[HSE06] GaSb, (110) face, 17.3 Å thin film: electron affinity = 3.75 eV; vs measured: electron affinity 4.06 eV (single crystal, (110) face, photoelectric threshold minus gap)
[PBE+D3(BJ)] NbW3Se2Te6 (Pm, No. 6): lattice constant a = 6.278 Å, lattice constant b = 3.441 Å, lattice constant c = 13.25 Å, density = 9.133 g/cm³, mean distance to the nearest neighbour = 2.683 Å, β of the conventional cell = 95.16 °
[LAK] Si8GeCSn6 (Cm, No. 8) (remark: doubtful: it includes the strain energy of another functional's geometry): energy of formation = 0.38 eV/atom
[LDA] Ti2SiGe (C2/m, No. 12) (remark: without LO-TO splitting): top optical phonon = 382 cm-1